First-principles data

HISS gives a neutral sulfur-site vacancy (V_S) (site 5 of 6) in HfSn3S6Se2 (#6) (24-atom supercell) a calculated widest band gap in the vicinity of the Fermi level of 1.327 eV and a calculated energy gap between occupied and unoccupied states of 1.327 eV. HSE06 gives In substituting for Mg in Sr3Mg2Cu2As4 (P-3m1) (1 in 8) a calculated widest band gap in the vicinity of the Fermi level of 0.580 eV and a calculated energy gap between occupied and unoccupied states of 0.000 eV.